DFT results

Calculations on cleavage through a sheet of P on Si sites in the (111) plane of CoSi2 in Fm-3m (fluorite-type structure, 2.05 P per nm² or 1 per 4 primitive cells of the plane, neutral cell, cut between atomic planes 1.53 Å apart, with Si outermost on both sides) with PBEsol on rescaled r²SCAN geometries (remark: not checked against measurements) yield a change in the rigid work of separation per P atom (from the pure crystal's) of -0.84 eV, a peak traction (in rigid separation, estimated at r2SCAN's peak opening) of 27.9 GPa and a relative change in the peak traction (from the pure crystal's, estimated at r2SCAN's peak opening) of -4.2 %.